Computed values

compound, space group, system, method, "band gap of the bands used, in HSE06 with spin-orbit coupling [eV]"
β-CdP2, -, -, r2SCAN's bands fitted to HSE06's (with spin-orbit coupling), 2.12
ordered Mg0.5Cd0.5O, #166, -, r2SCAN's bands fitted to HSE06's (with spin-orbit coupling), 2.95
Y2TeS2, #71, -, r2SCAN's bands fitted to HSE06's (with spin-orbit coupling), 2.46
GaCdSbTe, #160, -, r2SCAN's bands fitted to HSE06's (with spin-orbit coupling), 0.41
MgZn2Te3, Cc, -, r2SCAN's bands fitted to HSE06's (with spin-orbit coupling), 2.30
AgK2P, #63, -, r2SCAN's bands fitted to HSE06's (with spin-orbit coupling), 1.82
ordered ZnSe0.75S0.25, #215, "temperature: 600, bands: hse06, carriers: holes, doping: 19", r2SCAN's bands fitted to HSE06's (with spin-orbit coupling), 2.53
SnCdP2 chalcopyrite, -, -, r2SCAN's bands fitted to HSE06's (with spin-orbit coupling), 1.19
cubic Na3SbSe4, #217, -, r2SCAN's bands fitted to HSE06's (with spin-orbit coupling), 1.88
MoLa6O12, #148, -, r2SCAN's bands fitted to HSE06's (with spin-orbit coupling), 3.70
IrBiS, #198, -, r2SCAN's bands fitted to HSE06's (with spin-orbit coupling), 1.20
Mg2ZnBN3, P63/mmc, -, r2SCAN's bands fitted to HSE06's (with spin-orbit coupling), 2.07